Task: estimate the r²SCANh result for the neutral tellurium self-interstitial (Te_i) in ordered CdS0.25Se0.5Te0.25 [Amm2] (32-atom cell).
Answer: theoretical widest gap near the Fermi level 0.676 eV and theoretical gap between filled and empty levels 0.676 eV

Q: What does hybrid DFT (HSE06) give for Sb substituting for S (next to 2 Te and 1 Zr) in a sheet of ZrTeS4 (1 in 48) (remark: doubtful: the cells may differ in a second way, such as a distortion that only some of them made, so their differences needn't come from the stated change)?
A: The theoretical widest gap near the Fermi level is 1.215 eV and the theoretical gap between filled and empty levels is 0.621 eV.

Q: What does RS-DDH give for Rb2K2HgP2 [R-3m]?
A: The theoretical widest gap near the Fermi level is 2.034 eV and the theoretical gap between filled and empty levels is 2.034 eV.

Q: What does rev-vdW-DF2 give for P4N6O [Pnnm]?
A: The theoretical widest gap near the Fermi level is 4.552 eV and the theoretical gap between filled and empty levels is 4.552 eV.

Experiment gives undoped AgAlS2 (chalcopyrite, I-42d) a band gap of 3.13 eV.
Task: estimate the hybrid DFT (HSE06) result for copper at the silver position (Cu_Ag) in AgAlS2 [R-3m] (14.3% Cu).
Answer: theoretical widest gap near the Fermi level 2.675 eV and theoretical gap between filled and empty levels 2.675 eV

Task: estimate the DFT (r2SCAN) result for Sc substituting for Mg in MgMoN2 [P63/mmc] (12.5% Sc) (remark: doubtful: the moment doesn't fit the electron count, so bands are partly filled on this k-mesh).
Answer: theoretical widest gap near the Fermi level 0.553 eV and theoretical gap between filled and empty levels 0.000 eV

Task: estimate the hybrid DFT (HSE06) result for hexagonal LuH3 (remark: doubtful: the k-points may have missed a band edge, or a crossing of bands).
Answer: theoretical widest gap near the Fermi level 0.493 eV and theoretical gap between filled and empty levels 0.493 eV

Experiment gives YCuO2 (phase not stated) an optical gap of 3.5 eV.
Task: estimate the hybrid DFT (HSE06) result for 2H-YCuO2 [P63/mmc].
Answer: theoretical widest gap near the Fermi level 3.976 eV and theoretical gap between filled and empty levels 3.976 eV